Simulation summary

Within SOGGA, tetragonal HfZr<sub>2</sub>Zn<sub>3</sub> in P4/mmm is found to have a mean density of states in a window of roughly ±0.2 eV centred on E<sub>F</sub> of 0.235 states/eV per atom.
Within PBEsol, trigonal GeSi<sub>10</sub>C in P3m1 (biaxial ε<sub>∥</sub> = +1.5%, (11-20) plane) is found to have a theoretical bandgap of 0.0 eV.
Within r2SCAN, cubic YGe<sub>3</sub> in Pm-3m is found to have an average volume per atom of 20 Å3/atom.
Within LDA, orthorhombic Ga<sub>3</sub>AlN<sub>2</sub>As<sub>2</sub> in Cmm2 is found to have a heat of formation of -0.4 eV atom⁻¹.
Within rev-vdW-DF2+U, CaNi4O8 in R-3m is found to have a theoretical bandgap of 0.4 eV.
IrNiCu4 in P4/mmm was studied in HSE06 (remark: without LO-TO splitting), where its highest optical phonon frequency at Γ equals 259 cm-1.
Within PBEsol, tetragonal WPt<sub>2</sub>In in P4/mmm is found to have a bulk modulus of 207 GPa.
Within HSE06, CsCl-type CoSi in Pm-3m (-2.25% biaxial strain in the (001) plane) is found to have an average volume per atom of 10 Å3/atom.
orthorhombic VMoSiGe in Pmm2 was studied in PBEsol, where its bulk modulus equals 186 GPa.
tetragonal Ni<sub>8</sub>Al<sub>3</sub>B in P422 was studied in LDA, where its heat of formation equals -0.2 eV atom⁻¹.
cubic ScPtZn<sub>2</sub> in Fm-3m was studied in r2SCAN+SOC, where its average volume per atom equals 15 Å3/atom.
Within r2SCAN, zinc-blende MnN is found to have a theoretical bandgap of 0.3 eV.
Within SevenNet-0 (machine-learned potential), trigonal TiSi<sub>4</sub>C<sub>5</sub> in P3m1 is found to have a heat of formation of -0.3 eV atom⁻¹.
Within r2SCAN, orthorhombic Sc<sub>3</sub>As<sub>2</sub>S in Immm (-3% biaxial (100) strain at constant perpendicular cell length) (remark: without LO-TO splitting) is found to have a highest optical phonon frequency at Γ of 322 cm-1.
Within LDA, orthorhombic CuPSe in Pnma is found to have a mean density of states in a window of roughly ±0.4 eV centred on E<sub>F</sub> of 0.221 states/eV per atom.
3R-MoSe<sub>2</sub> (biaxial ε<sub>∥</sub> = -1.2%, (0001) plane) was studied in r2SCAN+D3(BJ), where its ΔE vs. the undeformed cell equals 4.453 meV/atom and its average in-plane normal stress (+ tensile, − compressive) equals -2.824 GPa.
Within HSE06, AlGa3O4 in P1 (remark: doubtful: it includes the strain energy of another functional's geometry) is found to have an excess enthalpy over a mechanical mixture of Imm2 GaO and Imm2 AlO of -24.05 meV/atom.
Within r2SCAN, monoclinic InAl<sub>3</sub>P<sub>2</sub>Sb<sub>2</sub> in Cm (with the lattice vectors of GaAl<sub>3</sub>P<sub>2</sub>Sb<sub>2</sub>) is found to have a ⟨d<sub>NN</sub>⟩ of 2.429 Å and an avg. NN distance at the In site (4 neighbors) of 2.632 Å.
Within PET-OMat-S (machine-learned potential), tetragonal MgCu<sub>2</sub>ZrTe<sub>4</sub> in I-42m is found to have an average volume per atom of 31 Å3/atom.
Within HSE06, tetragonal ScZrS in P4/nmm is found to have a mean density of states in a window of roughly ±0.2 eV centred on E<sub>F</sub> of 0.453 states/eV per atom.
hexagonal Au<sub>2</sub>B in P6<sub>3</sub>/mmc was studied in optPBE-vdW, where its average volume per atom equals 15 Å3/atom.
Within PET-OMat-S (machine-learned potential), rhombohedral Ti<sub>3</sub>In<sub>2</sub> in R-3m is found to have an average volume per atom of 19 Å3/atom.
NaAg4Cl5 in I4/mmm (-0.75% uniaxial strain along [001]) was studied in HSE06, where its cell parameter a equals 3.980 Å, its unit cell dimension c equals 27.83 Å, its mass per unit volume equals 4.759 g/cm³, its ⟨d<sub>NN</sub>⟩ equals 2.778 Å, its shortest center-to-vertex distance in the Na coordination polyhedron equals 2.806 Å and its longest Na bond length in the first coordination shell equals 2.814 Å.
monoclinic RbKCaSnO<sub>4</sub> in P2/m (biaxial ε<sub>∥</sub> = +1.5%, (001) plane) was studied in PBEsol (remark: without LO-TO splitting), where its highest optical phonon frequency at Γ equals 502 cm-1.